First-principles data

| Crystal | Symmetry | System | Method | Remark | Result |
|---|---|---|---|---|---|
| PdFeOTe | P4/nmm | - | PBEsol | - | cell volume per atom 15.5 Å^3/atom |
| T′-La2CuO4 | I4/mmm | Sc substituting for Cu, 1 in 5 | HSE06 | doubtful: it includes the strain energy of another functional's geometry | substitution energy -6.04 eV |
| beta-InSe | - | Te_Se defect, site fraction 1/16 | r²SCAN+D3(BJ) | - | length of lattice vector a 4.038 angstrom; cell parameter along the c axis 17.15 angstrom; doped-site bond distance d_avg, averaged over the 3 nearest neighbours 2.801 angstrom; relative change in volume per atom 1.546 % |
| Y7Pt3 | #186 | - | r2SCAN | - | length of lattice vector a 9.865 angstrom; cell parameter along the c axis 6.393 angstrom |
| Cs2ZrCl4Br2 | C2/m | (100) surface, 12.8 Å film | r2SCAN | - | IP 6.39 eV |
| Sr3Pd | #63 | neutral O_i defect, 24 atoms per supercell | PBEsol | - | DOS within ~0.4 eV of E_F 0.611 states/eV per atom |
| HfZrNi4 | #216 | neutral V_Zr defect, relative to the pure elements, supercell of 24 atoms | optB86b-vdW | doubtful: it includes the strain energy of another functional's geometry | E_form 0.91 eV |
| WSSe | #62 | 2D sheet, 1-layer | r²SCAN+D3(BJ) | - | IP 5.57 eV |
| Al5PSb4 | #82 | - | PBEsol | doubtful | conduction-band effective mass 0.33 m0 |
| Mg4Rh5Zn (110) surface | #123 | 6.5 Å thick film | r2SCAN | - | surface energy γ 1.77 J m⁻² |
| Hf2Zr2S5Te3 | - | As_S defect (site 3 of 5) in a sheet, site fraction 1/15 | HISS | doubtful | work function Φ 5.90 eV |
| AuAgF6 | #149 | neutral Ag_i defect, relative to the pure elements, supercell of 24 atoms | r2SCAN | - | E_form -0.81 eV |
| Ca2Zn3In | #8 | Hg_In defect, site fraction 1/4 | optB88-vdW | doubtful: it includes the strain energy of another functional's geometry | substitution energy -0.32 eV |
| double perovskite LiLa2RuO6 | - | neutral O_i defect, 40 atoms per supercell | r2SCAN | not the ground state | maximum host-atom displacement 0.800 angstrom |
| Rh8Al (110) surface | #139 | 17.0 Å thick film | r2SCAN | - | mean nearest-neighbour (NN) spacing 2.643 angstrom; slab thickness between the outermost nuclei 15.03 angstrom; smallest interatomic separation 2.598 angstrom |
| WMo3SSe7 | #6 | - | HSE06 | - | theoretical max. energy gap near E_F 1.422 eV; theoretical energy of the lowest unoccupied state relative to the highest occupied state 1.422 eV |
| Hf3ZnO (110) surface | #63 | 6.4 Å thick film | HSE06 | doubtful: it includes the strain energy of another functional's geometry | surface energy γ 2.05 J m⁻² |
| Sr4YSe5 | #87 | neutral V_Sr defect, 30 atoms per supercell | r2SCAN | - | average outward movement of the atoms coordinating the defect site 0.073 angstrom; maximum host-atom displacement 0.152 angstrom |
| Al2MoO6 (001) surface | #136 | 17.1 Å thick film | HSE06 | - | surface energy γ 1.42 J m⁻² |
| K2CdSnS4 | #5 | neutral K_i defect, 32 atoms per supercell | PBEsol | doubtful: the moment doesn't fit the electron count, so bands are partly filled on this k-mesh | total magnetization of the cell 0.750 Bohr magnetons; max. atomic spin moment m_s 0.137 Bohr magnetons |
| CaMgAu2 (110) surface | #123 | 9.7 Å thick film | HISS+SOC | doubtful | DOS within ~0.2 eV of E_F 0.333 states/eV per atom |
| Cu2Sb-type MnAlGe | - | vanadium replacing Mn, site fraction 1/8 | r2SCAN | - | substitution energy -0.24 eV |
| ScPtAg | #129 | - | r2SCAN | - | DOS within ~0.2 eV of E_F 0.497 states/eV per atom |
| CV2 | #164 | P_C defect, site fraction 1/9 | optPBE-vdW | - | DOS within ~0.4 eV of E_F 0.672 states/eV per atom |
| CaCu2In | #51 | - | PET-OMat-S (machine-learned potential) | - | ΔH_f -0.25 eV/atom |
| Nb4WGe3 | #140 | - | vdW-DF2 | - | DOS within ~0.4 eV of E_F 0.567 states/eV per atom |
| In8Te2Se3S3 | #8 | 2D sheet, 1-layer | rVV10 | - | cleavage energy E_cl 0.32 J m⁻² |
| TaNb2C3 (100) surface | #129 | 7.9 Å thick film | r2SCAN | - | mean nearest-neighbour (NN) spacing 2.143 angstrom; slab thickness between the outermost nuclei 6.341 angstrom; smallest interatomic separation 2.081 angstrom |
| MoCuAl4 (101) surface | #123 | 13.5 Å thick film | r²SCAN+SOC | doubtful: the cells may differ in a second way, such as a distortion that only some of them made, so their differences needn't come from the stated change | surface energy γ 0.98 J m⁻² |
| Sc3In2Al | #123 | neutral Sc_In defect, 24 atoms per supercell | HSE06 | - | DOS within ~0.4 eV of E_F 0.608 states/eV per atom |
| La2Pd3InSi4 | P-4m2 | - | PBEsol | - | DOS within ~0.4 eV of E_F 0.343 states/eV per atom |
| Ca2BiAsO6 | #36 | Sb_Bi defect, site fraction 1/4 | r2SCAN | - | substitution energy -0.17 eV |